Computed values

| Formula | Space group | System | Theory | Remark | Result |
|---|---|---|---|---|---|
| trigonal LaLuSc₂O₆ | P3̄m1, #164 | +1% (0001) biaxial strain | r2SCAN | - | mean electron effective mass 0.96 m_e |
| tetragonal Na₂TiWO₆ | P4/mmm, #123 | - | r2SCAN | - | volume 11.6 Å³/atom |
| HfZrSe4 | - | sheet, +2% uniaxial strain along a shortest lattice vector | LDA | without LO-TO splitting | highest zone-center phonon frequency 243 cm-1 |
| rhombohedral Si₃V₂CN₄ | R3̄m, #166 | - | PBE | doubtful: it includes the strain energy of another functional's geometry | formation energy -0.31 eV/atom |